Formula	Space group	Functional	Remark	Result	expt.
Li5Cu3Re8O32	No. 143	DFT-HSE06	-	cell volume per atom 37.5 A^3/atom	-
Cu2GeSe3	No. 25	DFT-r2SCAN	-	total magnetic moment per atom 0.00 μB per atom	-
Cr5O6	Cmmm	r²SCAN+U	-	cell volume per atom 10.6 A^3/atom	-
Na5Bi4Se9	C2/m	r²SCAN+rVV10	the magnetic order is undecided	magnitude of the spin polarization at the Fermi level 11 %; energetic preference for ferromagnetism over the lowest-lying alternative ordering 2 meV per magnetic atom	-
UNi2Si3	No. 139	DFT-r2SCAN	-	maximum atomic magnetic moment μ_max 1.98 μB; saturation magnetisation μ_0M_s 0.00 T; magnitude of the spin polarization at the Fermi level 0.0 %; energetic preference for ferromagnetism over the lowest-lying alternative ordering -38 meV per magnetic atom	-
TlPdCrF6	No. 216	r²SCAN+U	-	ρ 5.74 g/cc; formation energy with respect to competing phases 46 meV per atom	-
CaAlCH	No. 156	DFT-HSE06	-	cell volume per atom 12.8 A^3/atom	-
omega-WB2	-	DFT-r2SCAN	-	ρ 12.45 g/cc; crystal binding energy relative to isolated atoms 7.12 eV per atom; N(E_F) 0.25 per eV per atom	WB2 (hexagonal): density 12.75 g/cm³